DFT results

compound; symmetry; system; theory; result
Ge7V3O20; Cmmm; -; r2SCAN+U; "shear modulus 149 GPa; Young's modulus 374 GPa"
SSbTe; P1̄; -; r2SCAN+rVV10; calculated band gap 0.21 eV
NbTa; Cmmm; (201)-oriented surface; DFT (r2SCAN); surface energy 2.59 J/m²
N₄SiZr₂; Fd3̄m; -; DFT (r2SCAN); volume 11.8 Å³ per atom
Al₄InN₅; I4̄; -; DFT (r2SCAN); "density 4.30 g/cm³; energy above competing phases 54 meV/atom; cohesive energy 5.34 eV/atom"
NiGe2; Cmce; -; DFT (r2SCAN); volume 14.8 Å³ per atom
BCd₄H₄I₇; P3m1; (213̄0)-oriented surface; r2SCAN+rVV10; surface energy 0.24 J/m²
Rh₂Sr₃; R3̄; (0001)-oriented surface; RPBE; adsorption energy of whole N2 in RPBE -1.22 eV
BNTi₂; Cmcm; -; DFT (r2SCAN); volume 10.1 Å³ per atom
AlF; F-43m; -; DFT (r2SCAN); "density 1.85 g/cm³; energy above competing phases 1631 meV/atom; cohesive energy 3.18 eV/atom"
BHf₂Te₂Tl; P3̄m1; (0001)-oriented surface; r2SCAN+rVV10; surface energy 0.36 J/m²
Al₈Lu₃Tm; P3m1; -; DFT (r2SCAN); "spin polarisation of the current, negative for the minority spin 0.00 %; lowest plasma frequency of any direction 4.05 eV; highest plasma frequency of any direction 4.49 eV; resistivity times mean free path 15.1 10⁻¹⁶ Ω m²; resistivity times mean free path, along the best axis 14.5 10⁻¹⁶ Ω m²; resistivity times mean free path, along the worst axis 15.4 10⁻¹⁶ Ω m²"